Measurements on unstrained GaN (wurtzite, P63mc) find a density of 6.1 g/cm³ (300 K). B1 GaN (+2% axial strain in the [001] direction) was studied in r2SCAN, where its mass per unit volume equals 7.321 g cm⁻³, its mean nearest-neighbor separation equals 2.099 Å, its shortest N–X distance (X in the first shell) equals 2.099 Å, its longest N bond length in the first coordination shell equals 2.155 Å and its average Poisson strain equals -0.613 %.
Cu2SrSiS4 in I-42m was studied in WC, where its directionally averaged hole effective mass (harmonic mean) equals 0.588 m0.